First-principles data

Q: What does HSE06 at r2SCAN's lattice give for the N-vacancy pair (NO–VO) in cubic yttria [Ia-3] (C1-symmetric defect with net charge -1)?
A: The average N–Y bond length over 3 bonds to the defect N is 2.223 angstrom.